Q: What does r²SCAN give for InGaCuO4 (R3m)?
A: The magnetic moment is 0.14 μB/atom.

Measurements on PtNi (disordered, Fm-3m) find a saturation moment per atom of 0.25 μB (disordered, vibrating sample magnetometer).
Task: estimate the PBEsol result for PtNi (R-3m) (collinear AFM, moments changing sign from one (0001) plane to the next).
Answer: magnetic moment 0.00 μB/atom

Q: What does PBEsol give for Ni7Sn (P-6m2) ((0001) biaxial strain, ε = -2.4%)?
A: The magnetic moment is 0.26 μB/atom.

Q: What does mTASK give for C8H20AsLiO4 (C2/c) (pressure: 9 GPa)?
A: The magnetic moment is 0.06 μB/atom.

Q: What does PBEsol give for MnPtCu2 (P4/mmm) (pressure: 5 GPa)?
A: The magnetic moment is 1.13 μB/atom.

Task: estimate the r²SCAN result for FeNi12Ag3 (P4/mmm).
Answer: magnetic moment 0.66 μB/atom

Task: estimate the r²SCAN result for melilite-type Sr2MnGe2OS6 (FM state).
Answer: magnetic moment 0.42 μB/atom

Task: estimate the AM05 result for Mn4FeRu3Ni4Al4 (P-43m).
Answer: magnetic moment 1.00 μB/atom

Q: What does v2-sregTM give for Ti2Ag (Cmcm)?
A: The magnetic moment is 0.30 μB/atom.

Q: What does HLE17 give for MoIr3Co2 (P-6m2) (using the MoCu3Co2 cell parameters)?
A: The magnetic moment is 0.72 μB/atom.

Task: estimate the vdW-DF result for ZrVS3Se (Pm).
Answer: magnetic moment 0.17 μB/atom

Task: estimate the r²SCAN result for ZrTiCo2 (Fm-3m) (-0.8% biaxial strain in the (111) plane).
Answer: magnetic moment 0.47 μB/atom

Q: What does r²SCAN give for Cu2MnGeS4 (I-42m) ((001) biaxial strain, ε = +1%)?
A: The magnetic moment is 0.62 μB/atom.

Q: What does LDA give for Ta2Fe3Ni (R-3m) (spins 120° order)?
A: The magnetic moment is 0.00 μB/atom.

Task: estimate the LDA result for CsScMnBr6 (P312).
Answer: magnetic moment 0.56 μB/atom

Q: What does r2SCAN+rVV10 give for VTiPtSe6 (P3m1)?
A: The magnetic moment is 0.13 μB/atom.

Q: What does LDA give for Ta2CoAl4 (Cm)?
A: The magnetic moment is 0.04 μB/atom.

Task: estimate the HSE06 result for Fe2Pd2Ni5 (C2/m) (+1.5% biaxial strain in the (010) plane).
Answer: magnetic moment 1.27 μB/atom

Q: What does TPSSh give for β1-K2UF6?
A: The magnetic moment is 0.22 μB/atom.

Task: estimate the HSE06 result for NiZrO3 (R-3) (using the NiTiO3 cell parameters).
Answer: magnetic moment 0.40 μB/atom

Task: estimate the r²SCAN result for Fe3Ni5 (R-3m) (+1.6% biaxial strain in the (0001) plane).
Answer: magnetic moment 1.52 μB/atom

Task: estimate the r²SCAN result for Pt4NiCu5 (P4/mmm).
Answer: magnetic moment 0.07 μB/atom

Q: What does PBEsol give for Ba4TiRu3O12 (R-3m)?
A: The magnetic moment is 0.13 μB/atom.

Task: estimate the r²SCAN result for Co2Ag2Sn3 (Amm2).
Answer: magnetic moment 0.39 μB/atom